DFT results

InGaNAs(11-20) surface (P3m1, No. 156), 5.6-Å-thick slab | PBE | surface energy per unit area 0.1 J m⁻²
scheelite-type RbTcO4(001) surface, 13.1-Å-thick slab | PBEsol | electron affinity χ 3.9 eV
HfZrSn2S8 (Pm), sheet, 2 layers | MS2 | electron affinity χ 5.3 eV
CaCl2 (R-3m, No. 166), two-dimensional crystal, 5L | rev-vdW-DF2 | computed direct band gap 5.527 eV [experiment: bulk CaCl2 (Pnnm): band gap = 10.5 eV (single crystal, XPS and quantum yield)]
SnCuO2 (P4mm), sheet, 4 layers | rVV10 (remark: doubtful) | work function 5.4 eV
HfSnS4(110) surface (Imma, No. 74), 5.1-Å-thick slab | PBE | computed E_gap 1.1 eV
ordered Sc0.5Ga0.5N(11-20) surface (P3m1, No. 156), 10.1-Å-thick slab | PW91 | VBM depth below vacuum 4.4 eV
ordered Sn0.5Ge0.5S (Pmc2_1, No. 26), two-dimensional crystal, 1 ML | LDA (remark: doubtful) | VBM depth below vacuum 5.2 eV
Nb2S5 (Pmmn), (010) surface, 15.1 Å film | PBE (remark: doubtful: it includes the strain energy of another functional's geometry) | surface energy per unit area 0.3 J m⁻²
zinc-blende BP(110) surface (F-43m, No. 216), 11.2-Å-thick slab | r2SCAN | mean nearest-neighbour (NN) spacing 1.932 Å | height difference between the highest and lowest nuclei in the film 9.886 Å | closest atom–atom distance 1.890 Å
LiCd(10-10) surface (R-3m, No. 166), 5.2-Å-thick slab | PBEsol | surface energy per unit area 0.7 J m⁻²
Fe2CoNi5 (Pmmm, No. 47), Al on the Fe site (AlFe), sublattice concentration 1/8 | PBEsol | substitutional energy -1.3 eV